Computed values

Calculations on SrTiO3 in R3m, rhombohedral with PBE yield a Hill shear modulus of 57.21 GPa, a modulus of elasticity (Hill average) of 149.6 GPa, an elastic constant C11 of 267.5 GPa, an elastic constant C12 of 86.95 GPa and an elastic constant C13 of 56.96 GPa. Experiment gives SrTiO3 (Pm-3m) a shear modulus of 115 GPa and a Young's modulus of 267 GPa.
Calculations on BaSr2Ti3O9 in P-3m1 (-0.5% biaxial strain in the (0001) plane) with mBJ yield a conduction-band effective mass of 0.77 m0.
With PBEsol, we obtain for SrAs2O6 in P-31m, trigonal a conduction-band effective mass of 0.45 m0.
With GFN1-xTB (tight binding), we obtain for a sheet of CuI (+1.5% uniaxial strain in its plane, at right angles to a shortest lattice vector) an E_strain of 0.826 meV per atom and a uniaxial stress as force per unit width (positive for tension) of 0.353 N/m.